First-principles data

HgSb2Se2Cl2 (No. 12) by DFT (PBEsol) => Debye temperature from elastic constants 132.1 K
SnMg4S3Se2 (No. 44) by DFT (PBEsol) => Debye temperature from elastic constants 389.9 K, harmonic mean of the directional hole effective masses 0.258 m₀
AgPtMo5Nb (No. 25) by DFT (PBEsol) => Debye temperature from elastic constants 334.8 K
RhPt2Pd (P4/mmm) by HSE06 hybrid DFT => Debye temperature from elastic constants 254.8 K
Ca4AsS2Cl (No. 139) by DFT (PBEsol) => Debye temperature from elastic constants 394.4 K
RbIrS2 (P-3m1) by DFT (PBEsol) => Debye temperature from elastic constants 296.9 K
PbSr2S3 (No. 164) by DFT (PBEsol) => Debye temperature from elastic constants 283.6 K
TiPtO4 (I41md) by SG4 => Debye temperature from elastic constants 482.1 K
Fr2CsH3 (I4/mmm) by DFT (PBEsol) => Debye temperature from elastic constants 126.5 K
SrBaCs2Cl6 (No. 83) by DFT (PBEsol) => Debye temperature from elastic constants 160.2 K
BaSrAlTaO6 (F-43m) by PET-OMAD-S (machine-learned potential) => Debye temperature from elastic constants 545.2 K
Rb3CsSe2 (No. 115) by HSEsol => Debye temperature from elastic constants 130.1 K
Zr3ScN4 (No. 65) by DFT (PBEsol) => Debye temperature from elastic constants 731.1 K
GaAuNiLa (No. 160) by DFT (PBEsol) => Debye temperature from elastic constants 209.0 K
AuBa2O3 (No. 71) by HSE06 hybrid DFT => Debye temperature from elastic constants 275.9 K
Ti4Si3Pd (No. 123) by DFT (PBEsol) => Debye temperature from elastic constants 488.6 K
Cs2KRbAg2P2 (Pm) by SevenNet-l3i5 (machine-learned potential) => Debye temperature from elastic constants 124.4 K
GaInCd3MgCa6 (No. 107) by SevenNet-l3i5 (machine-learned potential) => Debye temperature from elastic constants 210.6 K
VCuAg2Te4 (No. 111) by DFT (PBEsol) => Debye temperature from elastic constants 150.3 K
PtSiP2 (No. 115) by DFT (PBEsol) => Debye temperature from elastic constants 314.0 K
LaNbS4 (P2/c) by DFT (PBEsol) => Debye temperature from elastic constants 285.1 K
B2Al2NP3 (No. 5) by PET-OMAD-S (machine-learned potential) => Debye temperature from elastic constants 752.0 K
PtNb4 (No. 69) by DFT (PBEsol) => Debye temperature from elastic constants 301.1 K
GaLaLi2O4 (No. 121) by DFT (PBEsol) => Debye temperature from elastic constants 457.7 K
RhMoW6 (No. 65) by HSE06 hybrid DFT => Debye temperature from elastic constants 371.4 K
Cd3Be2Te5 (No. 119) by DFT (PBEsol) => Debye temperature from elastic constants 202.6 K
AlAuTi (No. 71) by MACE-MPA-0 (machine-learned potential) => Debye temperature from elastic constants 298.9 K
AlZn2LiSe4 (No. 121) by HISS => Debye temperature from elastic constants 287.6 K
Zn3Mg2Se3Te2 (No. 160) by DFT (PBEsol) => Debye temperature from elastic constants 226.0 K
YBaTe2 (No. 166) by DFT (PBEsol) => Debye temperature from elastic constants 213.3 K
CsI (No. 225) by PET-OMAD-S (machine-learned potential) => Debye temperature from elastic constants 86.06 K [expt.: CsI (CsCl type, Pm-3m): Debye temperature 120 K (calorimetric)]
Al2CaC2 (No. 164) by optPBE-vdW => Debye temperature from elastic constants 836.5 K